Computed values

We ran r2SCAN on a neutral vacant zinc site in AgZn2AlSe4 in I-42m (Zn-rich) and found that its defect formation enthalpy ΔH_f is 3.33 eV.